Simulation summary

Li2TaNbO6 (Amm2), +0.5% biaxial strain in the (001) plane | r2SCAN meta-GGA | softest optical mode frequency at q = 0 (negative if unstable): 64.75 cm^-1 | direction-averaged lattice contribution to the thermal conductivity at room temperature: 4.710 W/mK | average lattice thermal conductivity of the isotopically pure crystal at room temperature: 4.754 W/mK
LiGeNO (R3m) | SevenNet-l3i5 (machine-learned potential) | softest optical mode frequency at q = 0 (negative if unstable): 159.6 cm^-1
Sn6PbSi3 (R3m) | DFT (PBEsol) | softest optical mode frequency at q = 0 (negative if unstable): 20.69 cm^-1
Nb2C (P-3m1), +1.6% biaxial strain in the (10-10) plane | SevenNet-0 (machine-learned potential) | softest optical mode frequency at q = 0 (negative if unstable): 165.2 cm^-1